Within MACE-MPA-0 (machine-learned potential), Ni5Ge in Cmme, orthorhombic is found to have a formation enthalpy of -0.2 eV/atom.

Within DFT (PBEsol), Al substituting for Fe (next to 5 Co and 3 Fe) in Fe5Co3 in R-3m (1 in 20) is found to have an electronic density of states near the Fermi level (within about 0.4 eV) of 0.660 states/eV per atom, a spin polarisation near the Fermi level of -28.64 %, a total spin moment ms of the cell of 68.42 Bohr magnetons and a largest on-site spin moment of 2.736 Bohr magnetons.